DFT results

- trigonal InGeO3 in P-31m, electrons in the conduction band: HSE06+SOC highest power factor over relaxation time (300 K) 2.2 ×10¹⁰ W/(m K² s), highest power factor over relaxation time (600 K) 5.9 ×10¹⁰ W/(m K² s), highest power factor over relaxation time (900 K) 11 ×10¹⁰ W/(m K² s)
- CuRhSnS4 in Imma: r²SCAN mean phonon frequency (Cu) 115 cm-1, mean phonon frequency (Rh) 197 cm-1, mean phonon frequency (Sn) 146 cm-1, mean phonon frequency (S) 286 cm-1